Computed values

When solid Er(C11H20N2)(C11H19N2)3 (C11H20N2 has SMILES CC(C)(C)c1cc(C(C)(C)C)[nH]n1, C11H19N2 has SMILES CC(C)(C)c1cc(C(C)(C)C)[n-]n1) (molecular crystal, space group P21/c, 4 formula units per primitive cell) is calculated with rev-vdW-DF2, the mean Er-N bond length is 2.317 Å, the shortest intermolecular H···H distance is 2.19 Å, the shortest C···H contact between neighbouring molecules is 2.78 Å and the shortest intermolecular C···C distance is 3.38 Å.